{"formula": "structurally distorted (100)-oriented cubic TaN with a bare surface", "case": "surface Ta atom (bonded to 5 N, and to Si of the adsorbate; 0.6 Å below the adsorbate-free surface's top heavy atom) beside reacted SiMe3(NHSiMe3) (split into C3H10NSi (on Ta) and C3H9Si (on Ta)), 0.65 nm⁻² coverage", "xc": "r²SCAN ΔSCF on r²SCAN+rVV10 geometries", "remark": "its lab check passed, but had no case like this; the thin slab distorts; the surface is metastable, as it has a lower form; the slab is probably too thin, so it may be 0.4 eV off; its calibration, in a metal, may not carry over; other products may be lower", "core-level Ta 4f7/2 binding energy (from the Fermi level, calibrated to one measured line) [eV]": 23.67}